Simulation summary

## Pt6SSe10Te, 2D sheet
HSE06 results
remark: doubtful: it includes the strain energy of another functional's geometry
mixing energy relative to isostructural Pt3Se5S and Pt3TeSe5 sheets: -0.051 meV atom⁻¹